Computed values

transition-state theory on optB88-vdW//r²SCAN+rVV10 gives the reaction SiMe3(NHSiMe3) → hmds* + H* (by N-H scission, opening one of the surface's Si-O bonds; SiMe3(NHSiMe3) = hexamethyldisilazane) on non-crystalline SiO2 with 4.1 surface OH groups per square nanometer (1.45 nm² supercell, gas pressure 10 Pa) (remark: r2SCAN+rVV10 missed its lab check on sticking probabilities; one patch of a glass that a learned potential made; the adsorbed and transition states count from slightly different forms of the surface; the product can fall back, so it assumes a further step that takes 1 s; the slab has a lower form; with estimated vibrations) a base-10 logarithm of the per-site net rate in s⁻¹ at 150 °C, assuming no competing reactions of -8.7, a base-10 logarithm of the per-site net rate in s⁻¹ at 250 °C, assuming no competing reactions of -9.4, a base-10 logarithm of the per-site net rate in s⁻¹ at 350 °C, assuming no competing reactions of -10.5 and a base-10 logarithm of the per-site net rate in s⁻¹ at 450 °C, assuming no competing reactions of -11.3.